According to HSE06 (partly with r2SCAN force constants) + T-matrix and Boltzmann transport, a vacancy on O's site in beta-Ga2O3 in C2/m (fourfold O site, neutral, 1e20 defects/cm³) (remark: the same calculation in r2SCAN missed its lab check; a lower structure may have been missed; this charge state may not be the stable one) has a mean phonon-defect scattering rate (1.5 THz) of 5.9 ns⁻¹, a mean phonon-defect scattering rate (2 THz) of 56 ns⁻¹, a mean phonon-defect scattering rate (3 THz) of 94 ns⁻¹, a mean phonon-defect scattering rate (4 THz) of 67 ns⁻¹ and a mean phonon-defect scattering rate (6 THz) of 52 ns⁻¹.

According to PBEsol (partly with r2SCAN force constants) + T-matrix and Boltzmann transport, the carbon monovacancy (V_C) in 3C-carborundum (N_defect = 1e20 cm^-3, charge state +2, free-carrier scattering omitted) (remark: the same calculation in r2SCAN missed its lab check on dopants that give free carriers; the defect's scattering is probably a little low; from a small supercell, whose images affect the defect strongly; a lower structure may have been missed; this charge state may not be the stable one) has a mean phonon-defect scattering rate (2 THz) of 0.40 ns⁻¹, a mean phonon-defect scattering rate (3 THz) of 2.7 ns⁻¹, a mean phonon-defect scattering rate (4 THz) of 16 ns⁻¹, a mean phonon-defect scattering rate (6 THz) of 270 ns⁻¹, a mean phonon-defect scattering rate (8 THz) of 120 ns⁻¹ and a mean phonon-defect scattering rate (12 THz) of 98 ns⁻¹.

According to PBEsol (partly with r2SCAN force constants) + T-matrix and Boltzmann transport, Mn on Al's site in wurtzite AlN in P63mc (charge -1, 5 unpaired electrons, no free-carrier scattering, 1e20 defects/cm³) (remark: the same calculation in r2SCAN missed its lab check on dopants that give free carriers; the defect's scattering is probably a little low; leaves out scattering by the defect's spin or reorientation) has a mean phonon-defect scattering rate (2 THz) of 0.46 ns⁻¹, a mean phonon-defect scattering rate (3 THz) of 4.1 ns⁻¹, a mean phonon-defect scattering rate (4 THz) of 49 ns⁻¹, a mean phonon-defect scattering rate (6 THz) of 110 ns⁻¹, a mean phonon-defect scattering rate (8 THz) of 89 ns⁻¹ and a mean phonon-defect scattering rate (12 THz) of 90 ns⁻¹.

According to PBEsol (partly with r2SCAN force constants) + T-matrix and Boltzmann transport, arsenic on the oxygen site in zincite (zinc(II) oxide) (N_defect = 1e20 cm^-3, charge state -1, free-carrier scattering omitted) (remark: the same calculation in r2SCAN missed its lab check on dopants that give free carriers; the defect's scattering is probably a little low) has a mean phonon-defect scattering rate (1.5 THz) of 33 ns⁻¹, a mean phonon-defect scattering rate (2 THz) of 140 ns⁻¹, a mean phonon-defect scattering rate (3 THz) of 64 ns⁻¹ and a mean phonon-defect scattering rate (4 THz) of 69 ns⁻¹.

At the r2SCAN + T-matrix and Boltzmann transport level, interstitial Au in diamond cubic Si in Fd-3m (charge +1, no free-carrier scattering, 1e20 defects/cm³) (remark: this method missed its lab check on dopants that give free carriers; rough, as an atom is too loosely held to be harmonic) shows a mean phonon-defect scattering rate (1 THz) of 9.2 ns⁻¹, a mean phonon-defect scattering rate (1.5 THz) of 30 ns⁻¹, a mean phonon-defect scattering rate (2 THz) of 580 ns⁻¹, a mean phonon-defect scattering rate (3 THz) of 42 ns⁻¹, a mean phonon-defect scattering rate (4 THz) of 120 ns⁻¹ and a mean phonon-defect scattering rate (6 THz) of 120 ns⁻¹.

According to HSE06 (partly with r2SCAN force constants) + T-matrix and Boltzmann transport, ruthenium on the indium site in zincblende indium(III) phosphide in F-43m, no. 216 (N_defect = 1e20 cm^-3, charge state +1, free-carrier scattering omitted) (remark: the same calculation in r2SCAN missed its lab check on dopants that give free carriers; the defect's scattering is probably a little low; from a small supercell, whose images affect the defect strongly) has a mean phonon-defect scattering rate (0.5 THz) of 0.0083 ns⁻¹, a mean phonon-defect scattering rate (1 THz) of 0.31 ns⁻¹, a mean phonon-defect scattering rate (1.5 THz) of 5.4 ns⁻¹, a mean phonon-defect scattering rate (2 THz) of 31 ns⁻¹ and a mean phonon-defect scattering rate (3 THz) of 46 ns⁻¹.

At the r2SCAN + T-matrix and Boltzmann transport level, substitutional hydrogen in diamond-cubic germanium in Fd-3m, no. 227 (1E20 defects/cm3 of charge -3, H shifted off its lattice site (interstitial-like, adjacent vacancy), phonon scattering by carriers not included) (remark: this method missed its lab check on dopants that give free carriers; rough, as its electronic state depends on the k-points; rough, as an atom is too loosely held to be harmonic; sensitive to a small gap between the defect's levels) shows a mean phonon-defect scattering rate (0.5 THz) of 0.47 ns⁻¹, a mean phonon-defect scattering rate (1 THz) of 9.6 ns⁻¹, a mean phonon-defect scattering rate (1.5 THz) of 130 ns⁻¹, a mean phonon-defect scattering rate (2 THz) of 140 ns⁻¹, a mean phonon-defect scattering rate (3 THz) of 85 ns⁻¹ and a mean phonon-defect scattering rate (4 THz) of 130 ns⁻¹.

At the r2SCAN + T-matrix and Boltzmann transport level, the indium monovacancy (V_In) in IGZO in R3m, no. 160 (ordered host, 1×10²⁰ defects per cm³ in charge state -3, excluding free-carrier scattering) (remark: this method missed its lab check on dopants that give free carriers; the defect's scattering is probably a little low; the real, disordered material conducts heat much less well; a lower structure may have been missed; this charge state may not be the stable one) shows a mean phonon-defect scattering rate (0.5 THz) of 0.20 ns⁻¹, a mean phonon-defect scattering rate (1 THz) of 2.7 ns⁻¹, a mean phonon-defect scattering rate (1.5 THz) of 12 ns⁻¹, a mean phonon-defect scattering rate (2 THz) of 31 ns⁻¹, a mean phonon-defect scattering rate (3 THz) of 120 ns⁻¹ and a mean phonon-defect scattering rate (4 THz) of 130 ns⁻¹.

According to PBEsol (partly with r2SCAN force constants) + T-matrix and Boltzmann transport, interstitial Cu in bixbyite In2O3 in Ia-3 (charge +1, no free-carrier scattering, 1e20 defects/cm³) (remark: the same calculation in r2SCAN missed its lab check on dopants that give free carriers; the defect's scattering is probably a little low; rough, as an atom is too loosely held to be harmonic) has a mean phonon-defect scattering rate (0.5 THz) of 1.7 ns⁻¹, a mean phonon-defect scattering rate (1 THz) of 270 ns⁻¹, a mean phonon-defect scattering rate (1.5 THz) of 160 ns⁻¹, a mean phonon-defect scattering rate (2 THz) of 52 ns⁻¹, a mean phonon-defect scattering rate (3 THz) of 73 ns⁻¹ and a mean phonon-defect scattering rate (4 THz) of 71 ns⁻¹.

According to HSE06 (partly with r2SCAN force constants) + T-matrix and Boltzmann transport, boron on the hafnium site in monoclinic hafnium dioxide in P21/c, no. 14 (1E20 defects/cm3 of charge -1, B shifted off its lattice site (interstitial-like, adjacent vacancy), phonon scattering by carriers not included) (remark: the same calculation in r2SCAN missed its lab check on dopants that give free carriers; the defect's scattering is probably a little low; the host's anharmonic force constants fit less well than usual) has a mean phonon-defect scattering rate (1.5 THz) of 11 ns⁻¹, a mean phonon-defect scattering rate (2 THz) of 35 ns⁻¹, a mean phonon-defect scattering rate (3 THz) of 84 ns⁻¹, a mean phonon-defect scattering rate (4 THz) of 94 ns⁻¹, a mean phonon-defect scattering rate (6 THz) of 110 ns⁻¹ and a mean phonon-defect scattering rate (8 THz) of 120 ns⁻¹.

At the PBEsol (partly with r2SCAN force constants) + T-matrix and Boltzmann transport level, ruthenium on the boron site in cubic boron monophosphide (N_defect = 1e20 cm^-3, charge state +1, free-carrier scattering omitted) (remark: the same calculation in r2SCAN missed its lab check on dopants that give free carriers; from a small supercell, whose images affect the defect strongly) shows a mean phonon-defect scattering rate (1.5 THz) of 0.48 ns⁻¹, a mean phonon-defect scattering rate (2 THz) of 2.1 ns⁻¹, a mean phonon-defect scattering rate (3 THz) of 51 ns⁻¹, a mean phonon-defect scattering rate (4 THz) of 410 ns⁻¹, a mean phonon-defect scattering rate (6 THz) of 59 ns⁻¹ and a mean phonon-defect scattering rate (8 THz) of 100 ns⁻¹.

At the r2SCAN + T-matrix and Boltzmann transport level, zirconium on the gallium site in zincblende gallium(III) arsenide (N_defect = 1e20 cm^-3, charge state +1, free-carrier scattering omitted) (remark: this method missed its lab check on dopants that give free carriers; the defect's scattering is probably a little low) shows a mean phonon-defect scattering rate (0.5 THz) of 0.089 ns⁻¹, a mean phonon-defect scattering rate (1 THz) of 1.9 ns⁻¹, a mean phonon-defect scattering rate (1.5 THz) of 19 ns⁻¹, a mean phonon-defect scattering rate (2 THz) of 110 ns⁻¹, a mean phonon-defect scattering rate (3 THz) of 43 ns⁻¹ and a mean phonon-defect scattering rate (4 THz) of 6.5 ns⁻¹.

At the PBEsol (partly with r2SCAN force constants) + T-matrix and Boltzmann transport level, Zr on B's site in cubic BAs in F-43m (charge +1, Zr relaxed off the site, no free-carrier scattering, 1e20 defects/cm³) (remark: the same calculation in r2SCAN missed its lab check on dopants that give free carriers; from a small supercell, whose images affect the defect strongly) shows a mean phonon-defect scattering rate (1.5 THz) of 1.4 ns⁻¹, a mean phonon-defect scattering rate (2 THz) of 5.7 ns⁻¹, a mean phonon-defect scattering rate (3 THz) of 180 ns⁻¹, a mean phonon-defect scattering rate (4 THz) of 150 ns⁻¹, a mean phonon-defect scattering rate (6 THz) of 88 ns⁻¹ and a mean phonon-defect scattering rate (8 THz) of 94 ns⁻¹.

At the r2SCAN + T-matrix and Boltzmann transport level, indium on the silicon site in zincblende GeSi (ordered host, 1×10²⁰ defects per cm³ in charge state -1, excluding free-carrier scattering) (remark: this method missed its lab check on dopants that give free carriers; the real, disordered material conducts heat much less well) shows a mean phonon-defect scattering rate (0.5 THz) of 0.020 ns⁻¹, a mean phonon-defect scattering rate (1 THz) of 0.46 ns⁻¹, a mean phonon-defect scattering rate (1.5 THz) of 6.0 ns⁻¹, a mean phonon-defect scattering rate (2 THz) of 200 ns⁻¹, a mean phonon-defect scattering rate (3 THz) of 73 ns⁻¹ and a mean phonon-defect scattering rate (4 THz) of 55 ns⁻¹.

At the PBEsol (partly with r2SCAN force constants) + T-matrix and Boltzmann transport level, selenium on the arsenic site in B3 aluminium arsenide (N_defect = 1e20 cm^-3, charge state +1, free-carrier scattering omitted) (remark: the same calculation in r2SCAN missed its lab check on dopants that give free carriers; the defect's scattering is probably a little low; the change in the bonds probably reaches beyond the atoms calculated) shows a mean phonon-defect scattering rate (0.5 THz) of 0.00075 ns⁻¹, a mean phonon-defect scattering rate (1 THz) of 0.015 ns⁻¹, a mean phonon-defect scattering rate (1.5 THz) of 0.11 ns⁻¹, a mean phonon-defect scattering rate (2 THz) of 0.87 ns⁻¹, a mean phonon-defect scattering rate (3 THz) of 5.5 ns⁻¹ and a mean phonon-defect scattering rate (4 THz) of 3.5 ns⁻¹.

At the r2SCAN + T-matrix and Boltzmann transport level, tin on the gallium site in zincblende gallium(III) phosphide (N_defect = 1e20 cm^-3, charge state +1, free-carrier scattering omitted) (remark: this method missed its lab check on dopants that give free carriers; the defect's scattering is probably a little low) shows a mean phonon-defect scattering rate (0.5 THz) of 0.0051 ns⁻¹, a mean phonon-defect scattering rate (1 THz) of 0.10 ns⁻¹, a mean phonon-defect scattering rate (1.5 THz) of 0.79 ns⁻¹, a mean phonon-defect scattering rate (2 THz) of 5.8 ns⁻¹ and a mean phonon-defect scattering rate (3 THz) of 40 ns⁻¹.

At the PBEsol (partly with r2SCAN force constants) + T-matrix and Boltzmann transport level, copper on the aluminum site in B3 aluminium phosphide (N_defect = 1e20 cm^-3, charge state -2, free-carrier scattering omitted) (remark: the same calculation in r2SCAN missed its lab check on dopants that give free carriers; the defect's scattering is probably a little low) shows a mean phonon-defect scattering rate (1 THz) of 0.15 ns⁻¹, a mean phonon-defect scattering rate (1.5 THz) of 1.2 ns⁻¹, a mean phonon-defect scattering rate (2 THz) of 9.5 ns⁻¹, a mean phonon-defect scattering rate (3 THz) of 120 ns⁻¹, a mean phonon-defect scattering rate (4 THz) of 68 ns⁻¹ and a mean phonon-defect scattering rate (6 THz) of 64 ns⁻¹.

According to PBEsol (partly with r2SCAN force constants) + T-matrix and Boltzmann transport, Sn on In's site in zinc-blende InAs in F-43m (charge +1, no free-carrier scattering, 1e20 defects/cm³) (remark: the same calculation in r2SCAN missed its lab check on dopants that give free carriers; the defect's scattering is probably a little low; the host's gap nearly or wholly closes in this functional) has a mean phonon-defect scattering rate (0.5 THz) of 0.0075 ns⁻¹, a mean phonon-defect scattering rate (1 THz) of 0.39 ns⁻¹, a mean phonon-defect scattering rate (1.5 THz) of 18 ns⁻¹ and a mean phonon-defect scattering rate (2 THz) of 17 ns⁻¹.

According to HSE06 (partly with r2SCAN force constants) + T-matrix and Boltzmann transport, Ga on B's site in BN in F-43m (neutral, 1e20 defects/cm³) (remark: the same calculation in r2SCAN missed its lab check) has a mean phonon-defect scattering rate (3 THz) of 0.72 ns⁻¹, a mean phonon-defect scattering rate (4 THz) of 3.2 ns⁻¹, a mean phonon-defect scattering rate (6 THz) of 74 ns⁻¹, a mean phonon-defect scattering rate (8 THz) of 530 ns⁻¹, a mean phonon-defect scattering rate (12 THz) of 77 ns⁻¹ and a mean phonon-defect scattering rate (16 THz) of 89 ns⁻¹.

At the HSE06 (partly with r2SCAN force constants) + T-matrix and Boltzmann transport level, ruthenium on the aluminum site in alpha-aluminium oxide (N_defect = 1e20 cm^-3, charge state -1, free-carrier scattering omitted) (remark: the same calculation in r2SCAN missed its lab check on dopants that give free carriers; the defect's scattering is probably a little low) shows a mean phonon-defect scattering rate (2 THz) of 1.1 ns⁻¹, a mean phonon-defect scattering rate (3 THz) of 6.6 ns⁻¹, a mean phonon-defect scattering rate (4 THz) of 29 ns⁻¹, a mean phonon-defect scattering rate (6 THz) of 190 ns⁻¹, a mean phonon-defect scattering rate (8 THz) of 140 ns⁻¹ and a mean phonon-defect scattering rate (12 THz) of 130 ns⁻¹.

At the HSE06 (partly with r2SCAN force constants) + T-matrix and Boltzmann transport level, Mo on Ga's site in wurtzite GaN in P63mc (charge +3, no free-carrier scattering, 1e20 defects/cm³) (remark: the same calculation in r2SCAN missed its lab check on dopants that give free carriers; the defect's scattering is probably a little low; from a small supercell, whose images affect the defect strongly) shows a mean phonon-defect scattering rate (1 THz) of 0.071 ns⁻¹, a mean phonon-defect scattering rate (1.5 THz) of 0.38 ns⁻¹, a mean phonon-defect scattering rate (2 THz) of 1.3 ns⁻¹, a mean phonon-defect scattering rate (3 THz) of 8.2 ns⁻¹, a mean phonon-defect scattering rate (4 THz) of 42 ns⁻¹ and a mean phonon-defect scattering rate (6 THz) of 91 ns⁻¹.

According to HSE06 (partly with r2SCAN force constants) + T-matrix and Boltzmann transport, B on Al's site in AlSb in F-43m (neutral, 1e20 defects/cm³) (remark: the same calculation in r2SCAN missed its lab check) has a mean phonon-defect scattering rate (0.5 THz) of 0.022 ns⁻¹, a mean phonon-defect scattering rate (1 THz) of 0.46 ns⁻¹, a mean phonon-defect scattering rate (1.5 THz) of 5.1 ns⁻¹, a mean phonon-defect scattering rate (2 THz) of 29 ns⁻¹ and a mean phonon-defect scattering rate (3 THz) of 80 ns⁻¹.

According to HSE06 (partly with r2SCAN force constants) + T-matrix and Boltzmann transport, Li on Sn's site in rutile SnO2 in P42/mnm (charge -3, no free-carrier scattering, 1e20 defects/cm³) (remark: the same calculation in r2SCAN missed its lab check on dopants that give free carriers; the defect's scattering is probably a little low) has a mean phonon-defect scattering rate (1.5 THz) of 3.0 ns⁻¹, a mean phonon-defect scattering rate (2 THz) of 9.9 ns⁻¹, a mean phonon-defect scattering rate (3 THz) of 71 ns⁻¹, a mean phonon-defect scattering rate (4 THz) of 92 ns⁻¹, a mean phonon-defect scattering rate (6 THz) of 160 ns⁻¹ and a mean phonon-defect scattering rate (8 THz) of 120 ns⁻¹.

According to PBEsol (partly with r2SCAN force constants) + T-matrix and Boltzmann transport, the iron interstitial in diamond (carbon) (N_defect = 1e20 cm^-3, charge state -2, free-carrier scattering omitted) (remark: the same calculation in r2SCAN missed its lab check on dopants that give free carriers; from a small supercell, whose images affect the defect strongly) has a mean phonon-defect scattering rate (4 THz) of 2.6 ns⁻¹, a mean phonon-defect scattering rate (6 THz) of 25 ns⁻¹, a mean phonon-defect scattering rate (8 THz) of 380 ns⁻¹, a mean phonon-defect scattering rate (12 THz) of 240 ns⁻¹, a mean phonon-defect scattering rate (16 THz) of 240 ns⁻¹ and a mean phonon-defect scattering rate (24 THz) of 220 ns⁻¹.